DFT results

We ran r2SCAN+rVV10 on C10H10Br4 [P21/c] and found that its formation energy is -0.07 eV per atom.
When BaPb<sub>4</sub>Zr<sub>2</sub>Ti<sub>3</sub>O<sub>15</sub> [Pm] is calculated with r²SCAN, the formation energy is -2.77 eV per atom.
We ran r²SCAN on TaCoGa<sub>2</sub> [P4/mmm] and found that its formation energy is -0.19 eV per atom.
We ran r²SCAN on Sc2Cu3Ga5 [Cmc21] and found that its formation energy is -0.42 eV per atom.
When ScCoRhIn [F-43m] is calculated with r²SCAN, the formation energy is -0.55 eV per atom.
We ran r²SCAN on Ti4PdAl [P4/mmm] and found that its formation energy is -0.38 eV per atom.
When Cs<sub>2</sub>(PF<sub>6</sub>)F<sub>2</sub> [C2/m] is calculated with r²SCAN, the formation energy is -2.72 eV per atom.
When UAl<sub>3</sub>C<sub>3</sub> [P6<sub>3</sub>/mmc] is calculated with r²SCAN, the formation energy is -0.33 eV per atom.
We ran r2SCAN+rVV10 on Zr5Te8 [C2/m] and found that its formation energy is -1.08 eV per atom.
We ran r²SCAN on Au<sub>4</sub>GaSnSb<sub>2</sub> [I4/mmm] and found that its formation energy is -0.05 eV per atom.
When C<sub>18</sub>H<sub>12</sub>Br<sub>2</sub>F<sub>4</sub>N<sub>2</sub> [P-1] is calculated with r2SCAN+rVV10, the formation energy is -0.20 eV per atom.
When TlAg<sub>2</sub>MoBr<sub>8</sub> [P-1] is calculated with r2SCAN+U+rVV10, the formation energy is -0.63 eV per atom.
We ran r2SCAN+rVV10 on K4GaCl5 [I4/m] and found that its formation energy is -1.97 eV per atom.
We ran r2SCAN+rVV10 on Ca4SbAsBr2 [P2/m] and found that its formation energy is -1.69 eV per atom.
When Ti(H2PO4)(PO4) [P21/c] is calculated with r2SCAN+rVV10, the formation energy is -2.35 eV per atom.
We ran r2SCAN+rVV10 on Ca<sub>2</sub>PbSnTe<sub>4</sub> [I4/mmm] and found that its formation energy is -1.15 eV per atom.